PBE run on ScY2NaS4 (space group C2/m, #12) finished: average volume per atom = 21 Å3/atom
PBEsol run on NbDyS4 (space group I-4m2, #119) finished: average volume per atom = 24 Å3/atom
MACE-MPA-0 (machine-learned potential) run on CuMg2O3 (space group Immm, #71) finished: average volume per atom = 10 Å3/atom
PET-OMat-S (machine-learned potential) run on GaAlSe3 (space group C2/m), -1% biaxial strain in the (001) plane finished: average volume per atom = 23 Å3/atom
SevenNet-l3i5 (machine-learned potential) run on NbPbSr2O6 (space group P4/mmm, #123) finished: average volume per atom = 15 Å3/atom
PBEsol run on Hf2ZrVN4 (space group Cmmm) finished: average volume per atom = 11 Å3/atom
SevenNet-0 (machine-learned potential) run on ordered Ba0.5Ca0.5TiO3 (space group Fm-3m, #225), +1.5% biaxial strain in the (111) plane finished: average volume per atom = 13 Å3/atom
BLYP run on SnCoN2 (space group P3m1, #156) finished: average volume per atom = 14 Å3/atom